* monoclinic ordered Sn₀.₅Ge₀.₂₅Si₀.₂₅O₂ (C2, no. 5): SevenNet-0 (machine-learned potential) lowest optical phonon at the zone centre (negative if imaginary) 54.67 cm⁻¹
* Sr2PbTiO6 (P4mm): SevenNet-l3i5 (machine-learned potential) lowest optical phonon at the zone centre (negative if imaginary) 54.96 cm⁻¹
* PbHgSe2, sheet, -1.5% biaxial strain in its plane: PET-MAD-S 1.6 (machine-learned potential) lowest optical phonon at the zone centre (negative if imaginary) 12.02 cm⁻¹
* cubic Cu₃N, -3.6% [001] uniaxial strain, lateral dimensions fixed: AM05 lowest optical phonon at the zone centre (negative if imaginary) 83.06 cm⁻¹
* tetragonal cesium lead tin iodide (Cs₂PbSnI₆) (P4/mmm, no. 123): DFT-PBE lowest optical phonon at the zone centre (negative if imaginary) -58.31 cm⁻¹
* cubic Y-Cd compound YCd₃ (Fm3̄m, no. 225): DFT-PBEsol lowest optical phonon at the zone centre (negative if imaginary) 98.88 cm⁻¹
* cubic lithium thallium bismuth chloride (Li₂TlBiCl₆) (Fm3̄m, no. 225): PET-OMAD-S (machine-learned potential) lowest optical phonon at the zone centre (negative if imaginary) -146.5 cm⁻¹
* tetragonal ordered Hf₀.₅Zr₀.₅N (P4/mmm, no. 123), +3% (001) biaxial strain, out-of-plane dimension fixed: DFT-PBE lowest optical phonon at the zone centre (negative if imaginary) 154.7 cm⁻¹